PBEsol on r2SCAN geometries gives Mn in solid solution in zirconium (P63/mmc) (remark: the same calculation in r2SCAN missed its lab check on differences between solutes) an equilibrium Ea for diffusion via vacancies, from the ground-state site of 3.09 eV.
PBEsol on r2SCAN geometries predicts that Ca in solid solution in rhenium (P63/mmc) (remark: the same calculation in r2SCAN missed its lab check on differences between solutes; may not be converged with the cell's size; this route is in doubt) has an equilibrium Ea for diffusion via vacancies, from the ground-state site of 4.34 eV.
PBEsol on r2SCAN geometries gives La in solid solution in aluminum (Fm-3m) (remark: the same calculation in r2SCAN missed its lab check on differences between solutes) an equilibrium Ea for diffusion via vacancies, from the ground-state site of 0.75 eV.
optB86b-vdW on r2SCAN geometries gives Os in solid solution in ruthenium (P63/mmc) (remark: the same calculation in r2SCAN missed its lab check on differences between solutes) an equilibrium Ea for diffusion via vacancies, from the ground-state site of 5.51 eV.